Task: estimate the HLE16 result for rhombohedral HfO3Zn in R3c, no. 161.
Answer: hole effective mass (harmonic mean over directions) 2.090 m_e